According to PBE, ordered AlSb$_{0.25}$As$_{0.75}$ in P$\bar{4}$3m (remark: doubtful: the k-mesh, or the interpolation on it, may be too coarse) has a mean electronic relative permittivity of 10.66.
At the PBE level, ordered Zr$_{0.5}$Ti$_{0.5}$O$_2$ in I$\bar{4}$m2 shows a mean electronic relative permittivity of 5.591, a long-wavelength refractive index (mean over directions) of 2.365 and a birefringence (extraordinary less ordinary index) of -0.156. As measured, Zr0.5Ti0.5O2 (Pbcn) has a refractive index of 2.2 (film, at 500 nm).
According to r2SCAN, Th4O4SeS3 in I4mm has a mean electronic relative permittivity of 6.897 and a long-wavelength refractive index (mean over directions) of 2.626.
According to PBEsol, M-YTaO$_4$ in C2/c has a mean electronic relative permittivity of 4.700 and a long-wavelength refractive index (mean over directions) of 2.168.
According to PBE+D3(BJ), BeIBr in Ima2 has a mean electronic relative permittivity of 3.474 and a long-wavelength refractive index (mean over directions) of 1.864.
At the PBE level, Y4AsO4Cl in P2/m (remark: doubtful) shows a mean electronic relative permittivity of 5.726 and a long-wavelength refractive index (mean over directions) of 2.393.
According to PBE, Na$_2$LiAlF$_6$ in Fm$\bar{3}$m has a mean electronic relative permittivity of 1.938, a long-wavelength refractive index (mean over directions) of 1.392 and a birefringence (extraordinary less ordinary index) of 0.000.
According to PBE, Na$_2$LiBi$_3$S$_6$ in C2/m has a mean electronic relative permittivity of 8.674 and a long-wavelength refractive index (mean over directions) of 2.945.
According to LDA, In$_2$AlP$_2$As in P3m1 (remark: doubtful) has a mean electronic relative permittivity of 11.87 and a long-wavelength refractive index (mean over directions) of 3.445.
According to PBEsol, Ba2ZrPbO6 in I4/m has a mean electronic relative permittivity of 5.290, a long-wavelength refractive index (mean over directions) of 2.300 and a birefringence (extraordinary less ordinary index) of 0.026.
At the PBEsol level, BaBiO$_2$Cl in Cmcm shows a mean electronic relative permittivity of 4.306 and a long-wavelength refractive index (mean over directions) of 2.075.
At the PBEsol level, ordered GaP$_{0.75}$As$_{0.25}$ in Cm shows a mean electronic relative permittivity of 11.29 and a long-wavelength refractive index (mean over directions) of 3.361.